Simulation summary

| crystal | symmetry | case | method | remark | result |
|---|---|---|---|---|---|
| monoclinic hafnium oxide | P2_1/c, no. 14 | oxygen vacancy neighboring substitutional fluorine on the oxygen site (VO–FO), first O site 4-coordinate by Hf, mean 2.20 Å, second O site 3-coordinate by Hf, mean 2.08 Å, spin-only moments 0 μB (charge -1) and 1 μB (charge -2) | r2SCAN + one-dimensional multiphonon theory with HSE06 coupling | a lower electronic state was found; one charge would lose its carrier to a band; such values missed their lab check badly, and real capture can be far faster | electron trapping cross-section at room temperature, direct multiphonon mechanism, trap charge -1 before capture 8.4e-20 cm² |
| InGaZnO4 | P2/m | Al on Ga's site next to a vacancy of O, with its cations ordered, on the O site with 2 Ga + 2 Zn neighbours at a mean 1.99 Å, net spin 1 μB at charge +1 and 0 μB at charge 0, in a metastable form at charge +1 | DD-r2SCAN + one-dimensional multiphonon theory with HSE06 coupling | one charge is never the lowest (negative U); the pair isn't bound at some charges; other routes probably dominate; such values missed their lab check badly, and real capture can be far faster | hole trapping cross-section at room temperature, direct multiphonon mechanism, trap charge 0 before capture 3.9e-22 cm² |
| alpha-gallium nitride | - | tungsten at an interstitial site (W_i), spin magnetic moments of 0 and 1 μB in charge states +4 and +3, respectively, metastable in charge state +3 | HISS + one-dimensional multiphonon theory with HSE06 coupling | the carrier changes its orbital on the way; the repulsion is overstated; such values missed their lab check badly, and real capture can be far faster | hole trapping cross-section at room temperature, direct multiphonon mechanism, trap charge +3 before capture 7.1e-24 cm² |
| beta-Si3N4 | P63/m | Zn on Si's site, net spin 1 μB at charge -1 and 0 μB at charge -2 | HISS + one-dimensional multiphonon theory with HSE06 coupling | from an extrapolated curve; near or past the s-wave limit, so it only shows fast capture; such values missed their lab check badly, and real capture can be far faster | hole trapping cross-section at room temperature, direct multiphonon mechanism, trap charge -2 before capture 1.9e-15 cm² |
| alpha-quartz silica | P3_221, no. 154 | sodium at an interstitial site (Na_i), spin magnetic moments of 1 and 0 μB in charge states 0 and -1, respectively, metastable in charge state 0 | HSE06 + one-dimensional multiphonon theory | one charge is never the lowest (negative U); near or past the s-wave limit, so it only shows fast capture; such values missed their lab check badly, and real capture can be far faster | electron trapping cross-section at room temperature, direct multiphonon mechanism, trap charge 0 before capture 3.9e-13 cm²; electron trapping cross-section at 150 K, direct multiphonon mechanism, trap charge 0 before capture 5.7e-13 cm²; electron trapping cross-section at 450 K, direct multiphonon mechanism, trap charge 0 before capture 3e-13 cm²; nonradiative electron capture coefficient at room temperature, direct multiphonon emission, for a center initially in charge state 0 6.5e-06 cm³/s; activation energy of the electron capture cross-section near 300 K, charge state 0 -0.02 eV |
| diamond cubic silicon | - | oxygen at an interstitial site neighboring hydrogen at an interstitial site (O_i–H_i), total magnetization (μB): 0 for q = +1, 1 for q = 0 | HISS + one-dimensional multiphonon theory with HSE06 coupling | one charge is never the lowest (negative U); from an extrapolated curve; other routes probably dominate; near or past the s-wave limit, so it only shows fast capture; such values missed their lab check badly, and real capture can be far faster | electron trapping cross-section at room temperature, direct multiphonon mechanism, trap charge +1 before capture 1.4e-13 cm² |
| 4H-silicon carbide | - | silicon vacancy neighboring substitutional boron on the silicon site (VSi–BSi), hexagonal–hexagonal Si site pair, spin magnetic moment 2 μB at charge -1 and 3 μB at charge -2, in a higher-lying local minimum at charge -1 | HSE06 + one-dimensional multiphonon theory | may be a broken-symmetry spin state; the spin is unsure; the pair isn't bound at some charges; other routes probably dominate; such values missed their lab check badly, and real capture can be far faster | hole trapping cross-section at room temperature, direct multiphonon mechanism, trap charge -2 before capture 1.7e-23 cm²; hole trapping cross-section at 150 K, direct multiphonon mechanism, trap charge -2 before capture 1.6e-23 cm²; hole trapping cross-section at 450 K, direct multiphonon mechanism, trap charge -2 before capture 3.6e-23 cm²; hole trapping coefficient at room temperature via direct multiphonon emission, trap charge state -2 prior to capture 1.5e-16 cm³/s; thermal activation energy of σp near 300 K, hole capture by the defect in charge state -2 0.03 eV |
| beta-gallium oxide | C2/m, no. 12 | substitutional nitrogen on the oxygen site (NO), O site with Ga coordination number 3 and average bond distance 1.91 Å, supercell moment 1 μB for charge +2, 0 μB for charge +1, metastable atomic arrangement for charge +1 | DD-r2SCAN + one-dimensional multiphonon theory with HSE06 coupling | other routes probably dominate; such values missed their lab check badly, and real capture can be far faster | electron trapping cross-section at room temperature, direct multiphonon mechanism, trap charge +2 before capture 1.2e-16 cm² |